Mg2Sc2Pd [I4/mmm] / OFR2 / cell volume per atom: 20.7 Å³ per atom
Ga3AlP2As2 [Cm] / GFN1-xTB (tight binding) / cell volume per atom: 22.7 Å³ per atom
Hf3TiCN3 [Pm-3m] / r2SCAN / cell volume per atom: 11.4 Å³ per atom
Y3Ag2In [P4/mmm] / PBEsol / cell volume per atom: 23.9 Å³ per atom